Simulation summary

Within DFT (PBEsol), a slab model of the (100) surface of ScGeTe (about 10 Å thick (on the ordered crystal's own axes), with S for the outermost Te) is found to have a mean distance to the nearest neighbour of 2.654 Å, a height between the outermost atoms of 7.791 Å and a distance from a replaced site to the nearest atom of the rest of the film of 2.517 Å.

the La2O3 (0001) surface (R-3c) (10.3 Å film) was studied in HSE06 hybrid DFT, where its mean distance to the nearest neighbour equals 2.306 Å, its distance between the film's outermost nuclei equals 9.282 Å and its shortest distance between two atoms equals 2.165 Å.

Within r2SCAN meta-GGA, the AgPtZr4 (110) surface (P4/mmm) (9.4 Å film) is found to have a mean distance to the nearest neighbour of 2.838 Å, a distance between the film's outermost nuclei of 7.061 Å and a shortest distance between two atoms of 2.712 Å.

The (010) surface of CuAl2Se3I (Cm) (3.9 Å film) was studied in r2SCAN meta-GGA, where its mean distance to the nearest neighbour equals 2.315 Å, its distance between the film's outermost nuclei equals 3.820 Å and its shortest distance between two atoms equals 2.243 Å.